r²SCAN gives Ni impurity at the fcc-Cu Σ13(510)[001] STGB (solute swapped for a Cu atom 1.5 Å from the plane of the boundary, one per 0.98 nm² of boundary area) (remark: this method missed its lab check) a segregation energy relative to a substitutional site in bulk Cu (negative = favorable segregation) of 0.03 eV.